Computed values

At the HSE06@PBE level, LiAgAu₂Br₈ (space group P-1) shows a calculated band gap of 1.47 eV.
According to LAK, CoFe₂O₄ (space group Fd-3m) (+1.5% biaxial strain in the (001) plane) has a magnetization M of 1.86 μ_B/atom. In experiments on unstrained CoFe2O4 (spinel, Fd-3m), the saturation moment per atom is 0.529 μB.